- LiAlNb2O6 (space group Pmm2): r²SCAN D(E) averaged from about 0.2 eV below to about 0.2 eV above EF 0.342 states/eV per atom
- Al5InP6 (space group P31m): PET-OMAD-S (machine-learned potential) lowest ω_opt(Γ) (< 0 if imaginary) 78.96 cm⁻¹
- Ta₂HfC₃ (space group P3̄m1), -1.5% [11̄00] uniaxial strain: r²SCAN D(E) averaged from about 0.2 eV below to about 0.2 eV above EF 0.271 states/eV per atom
- Ni₄FeDy (space group P6̄m2): GGA-PBEsol enthalpy of formation -0.24 eV/atom